First-principles data

CH2NH* → CH2* + NH* on Co/Si-terminated CoSi2(110); RPBE//rev-vdW-DF2; activation barrier relative to the adsorbed reactant 1.06 eV; Ea,app (from the gas-phase reactant) -0.26 eV
ZnF2(110), reaction Zn* + F* + Hdmae(g) → Zn(dmae)* + HF(g) (dmae = 2-dimethylaminoethoxide) at a top Zn atom (originally bonded to 5 F), simulation cell with a 1.65 nm² cross-section parallel to the surface; RPBE//r2SCAN+rVV10 (remark: not checked against measurements); ligand uptake energy (negative = exothermic) 0.10 eV
diamond-cubic Ge [Fd-3m], fluorine-boron pair (F_i–B_Ge), at the measured lattice, charge 0, Cs symmetry, local vibrational mode: the 3rd highest of 4; r²SCAN; mode kinetic energy fraction on the defect B 0.93; kinetic energy fraction of the mode localized on a Ge neighbor at 2.14 Å from the defect B 0.04; tilt of the defect B atom's oscillation direction away from ⟨100⟩ 27 deg
cyclo[C(O)CCH2CHCCCH2CH2]* → cyclo[C(O)CCHCHCCCH2CH2]* + H* on Ir(100); rev-vdW-DF2 (remark: not checked against measurements); reaction energy for separately adsorbed reactants and products -0.11 eV
O vacancy with added 2 F near the interface of SiO2 on Si0.75Ge0.25(001) strained to Si, 0.3 Å from interface 1 on the Si0.75Ge0.25 side; r²SCAN (remark: one site in one model; one charge is only metastable; includes a wider rearrangement of the stack; the same calculation in HSE06 missed its lab check); thermodynamic charge transition level ε(+2/+1) referenced to the Si0.75Ge0.25 valence band maximum -0.21 eV; thermodynamic charge transition level ε(+2/0) referenced to the Si0.75Ge0.25 valence band maximum -0.95 eV; thermodynamic charge transition level ε(+1/0) referenced to the Si0.75Ge0.25 valence band maximum -1.68 eV
2H-AlN, germanium-germanium pair (Ge_Al–Ge_Al), charge state +1, total spin 1/2, point group approx. Cs; HSE06 (remark: this charge is never the stable one); N↑ − N↓ summed over all Al atoms 0.10 electrons; N↑ − N↓ summed over all Ge atoms 0.32 electrons; N↑ − N↓ summed over all N atoms 0.58 electrons
MnCl2(10-14), reaction Mn(acnac)* + Cl* → Mn vacancy + MnCl(acnac)(g) (acnac = 4-iminopent-2-en-2-olate) at a top Mn atom (originally bonded to 5 Cl), simulation cell with a 1.58 nm² cross-section parallel to the surface; ωB97M-V//r2SCAN+rVV10 (remark: not checked against measurements); desorption energy (E_des) of the etch product 2.76 eV
fluorinated anatase TiO2(101) slab with F densities of 5.2 nm⁻² (terminal) and 5.2 nm⁻² (bridging), C atom (bonded to 3 H and C; one of 2 alike) of intact adsorbed iPrOH, coverage = 0.86/nm2; HSE06 ΔSCF on r2SCAN+rVV10 geometries (remark: not checked against measurements); carbon 1s binding-energy shift relative to gas-phase (CH3)2CHOH C bonded to 3 H and C, averaged over 2 such atoms 0.47 eV
gaseous WO(CH3C(O)O)F3; ωB97X-D3(BJ); μ 3.88 D
monoclinic HfO2, tantalum-nitrogen pair (Ta_Hf–N_O), on O bonded to 3 Hf at 2.08 Å on average, magnetization 1 μB per cell at charge +3 and 0 μB per cell at charge +2, not the lowest-energy form at charge +2; r²SCAN (remark: one charge is never the lowest (negative U); the pair isn't bound at some charges; the host also self-traps holes; such barriers missed their lab check, and real ones can be far lower); classical hole capture barrier at charge +2 from the configuration coordinate diagram 0.01 eV; Marcus barrier for hole capture in charge state +2 0.01 eV
cubic AlAs, beryllium-beryllium pair (Be_Al–Be_Al), ground-state structure at each charge state q; DD-r2SCAN (remark: not checked against measurements); ε(0/1-) − Ev 0.33 eV; dε(0/-1)/dP, referenced to the VBM -40 meV/GPa; pressure dependence of the (0/-1) level depth below EC, d(EC − ET)/dP 22 meV/GPa
Zr at the Cu(111)/h-BN interface (coherent, 2 BN layers), substitutional at the Cu site under greatest compression, 0.66 nm² per solute, 1:1 supercell matching, rotation 0°, in-plane strain in BN of 0.7% and 0.7%; r2SCAN+rVV10 (remark: not checked against measurements; an idealized interface, with no sites tried inside the BN); E_seg relative to a substitutional site in bulk Cu (negative if bound) -0.15 eV